1. BaZrPb2O6 [No. 99]: PBEsol formation energy per atom -2.16 eV atom⁻¹
2. ZrTaGaC [P3m1]: MACE-MPA-0 (machine-learned potential) formation energy per atom -0.65 eV atom⁻¹
3. U2N2Se [P-3m1]: MACE-MPA-0 (machine-learned potential) formation energy per atom -1.52 eV atom⁻¹
4. Cr4TlGa [No. 129]: r2SCAN (remark: doubtful) formation energy per atom 0.32 eV atom⁻¹
5. Ag2InNiF8 [No. 10]: LDA (remark: doubtful: it includes the strain energy of another functional's geometry) formation energy per atom -1.85 eV atom⁻¹
6. SrCd4Ge3 [No. 123]: PBEsol formation energy per atom -0.17 eV atom⁻¹
7. Pd4AgAu2 [C2/m]: PET-OMat-S (machine-learned potential) formation energy per atom -0.08 eV atom⁻¹
8. Nb2TiMoSe8 [No. 25]: SCAN (remark: doubtful: it includes the strain energy of another functional's geometry) formation energy per atom -0.86 eV atom⁻¹
9. ReWS4 [No. 160]: rev-vdW-DF2 formation energy per atom -0.67 eV atom⁻¹
10. Cd2Al2SiGeO8F2 [No. 5]: HSE06 formation energy per atom -2.46 eV atom⁻¹
11. Ti6AlSnC2 [No. 225]: r2SCAN formation energy per atom -0.69 eV atom⁻¹
12. Ga2SbNAs2 [P3m1]: vdW-DF2 formation energy per atom 0.17 eV atom⁻¹
13. Hf4NiGaN2 [No. 187]: WC (remark: doubtful: it includes the strain energy of another functional's geometry) formation energy per atom -1.23 eV atom⁻¹
14. In5AlN3Sb3 [Amm2]: MACE-MPA-0 (machine-learned potential) formation energy per atom 0.34 eV atom⁻¹
15. Sc2FeAl4Si2 [I4/mmm]: HSE06 formation energy per atom -0.41 eV atom⁻¹
16. HfGeO4 [No. 141]: PBEsol formation energy per atom -2.64 eV atom⁻¹
17. Ti2WRuN4 [No. 187]: r2SCAN formation energy per atom -0.80 eV atom⁻¹
18. Ti5Cd3 [No. 65]: PET-MAD-S 1.6 (machine-learned potential) formation energy per atom 0.04 eV atom⁻¹
19. La2Ag2Cu [No. 12]: PET-MAD-S 1.6 (machine-learned potential) formation energy per atom -0.25 eV atom⁻¹
20. Cd2Ge3 [No. 12]: TM (remark: doubtful: it includes the strain energy of another functional's geometry) formation energy per atom 0.21 eV atom⁻¹
21. Hf2S2TeSe [No. 26]: vdW-DF-C09 (remark: doubtful: it includes the strain energy of another functional's geometry) formation energy per atom -1.45 eV atom⁻¹
22. CdZn7O8 [P3m1]: MS0 (remark: doubtful: it includes the strain energy of another functional's geometry) formation energy per atom -1.43 eV atom⁻¹
23. Ga2AlB2As5 [No. 44]: PBEsol formation energy per atom -0.09 eV atom⁻¹
24. MgGaSiN3 [No. 9]: AM05 (remark: doubtful: it includes the strain energy of another functional's geometry) formation energy per atom -1.09 eV atom⁻¹